First-principles data

r2SCAN on HSE06 geometries gives a Ga-on-N antisite defect in GaN (charge 0, spin 1, about C3v symmetry, nucleus: Ga with 3 N at 1.92 to 1.94 Å and 1 Ga at 2.30 Å, 2.3 Å from the atom with the most spin, mean of 3 alike) (remark: the isotropic part lacks core polarization; in a test radical the isotropic part was over 25% off the all-electron value) a ⁶⁹Ga isotropic hyperfine coupling of 241 MHz and an axial hyperfine coupling constant b of ⁶⁹Ga (with A∥ = a + 2b) of 34.3 MHz.